Simulation summary

crystal  symmetry  method  remark  result
MgPtCuSn  F-43m  HSE  -  elastic stiffness constant C44 69.05 GPa; ν_VRH 0.387
Hg6S5Te  P3m1  PET-OMat-S (machine-learned potential)  -  elastic stiffness constant C44 13.24 GPa; ν_VRH 0.351; longitudinal sound velocity v_l (polycrystalline) 2.989 km s⁻¹; polycrystalline shear wave velocity 1.431 km s⁻¹; Θ_D (elastic) 156.9 K
trigonal Hg1 Mg2 Mn1 Te4  P3m1, trigonal  SevenNet-0+D3(BJ) (machine-learned potential)  not the ground state  elastic stiffness constant C44 6.29 GPa; ν_VRH 0.414; longitudinal sound velocity v_l (polycrystalline) 2.993 km s⁻¹; polycrystalline shear wave velocity 1.145 km s⁻¹; Θ_D (elastic) 120.6 K
tetragonal Al5 Ir1 Ti1  P4/mmm, tetragonal  HSE  -  elastic stiffness constant C44 68.13 GPa; ν_VRH 0.265; longitudinal sound velocity v_l (polycrystalline) 6.370 km s⁻¹; polycrystalline shear wave velocity 3.602 km s⁻¹; Θ_D (elastic) 472.1 K
rhombohedral Bi1 K1 Se2  R3m, rhombohedral  MACE-MPA-0+D3(BJ) (machine-learned potential)  -  elastic stiffness constant C44 19.18 GPa; ν_VRH 0.299; longitudinal sound velocity v_l (polycrystalline) 3.311 km s⁻¹; polycrystalline shear wave velocity 1.774 km s⁻¹; Θ_D (elastic) 189.6 K
tetragonal Au1 K2 Na1 O1  P4/mmm, tetragonal  SevenNet-l3i5+D3(BJ) (machine-learned potential)  -  elastic stiffness constant C44 16.15 GPa; ν_VRH 0.256; longitudinal sound velocity v_l (polycrystalline) 3.317 km s⁻¹; polycrystalline shear wave velocity 1.899 km s⁻¹; Θ_D (elastic) 215.4 K
rhombohedral Al1 N5 Sc2 Y2  R3̄m, rhombohedral  GGA-PBEsol  -  elastic stiffness constant C44 127.4 GPa; ν_VRH 0.236; longitudinal sound velocity v_l (polycrystalline) 8.433 km s⁻¹; polycrystalline shear wave velocity 4.957 km s⁻¹; Θ_D (elastic) 718.0 K
In5AlP4As2  P3m1  PET-MAD-S 1.6 (machine-learned potential)  -  elastic stiffness constant C44 25.38 GPa; ν_VRH 0.295; Vickers hardness (empirical model) 4.638 GPa; longitudinal sound velocity v_l (polycrystalline) 4.734 km s⁻¹; polycrystalline shear wave velocity 2.552 km s⁻¹; Θ_D (elastic) 287.5 K
RuPd3  Pm-3m  GGA-PBEsol  -  elastic stiffness constant C44 134.7 GPa; Drude plasma energy ħω_p averaged over directions 7.422 eV; orientation-averaged ρλ product 4.433 10⁻¹⁶ Ω m²; ν_VRH 0.316; longitudinal sound velocity v_l (polycrystalline) 5.490 km s⁻¹; polycrystalline shear wave velocity 2.846 km s⁻¹
Li2ScBO4  I-4  SevenNet-0 (machine-learned potential)  -  elastic stiffness constant C44 55.59 GPa; ν_VRH 0.318; longitudinal sound velocity v_l (polycrystalline) 7.185 km s⁻¹; polycrystalline shear wave velocity 3.711 km s⁻¹; Θ_D (elastic) 572.7 K
Pd5Zn2Cu  I4/mmm  GGA-PBEsol  -  elastic stiffness constant C44 109.4 GPa; ν_VRH 0.369
tetragonal B1 In1 Ti2 Zr1  P4/mmm, tetragonal  PET-OMat-S (machine-learned potential)  -  elastic stiffness constant C44 65.02 GPa; ν_VRH 0.218; longitudinal sound velocity v_l (polycrystalline) 6.198 km s⁻¹; polycrystalline shear wave velocity 3.720 km s⁻¹; Θ_D (elastic) 470.4 K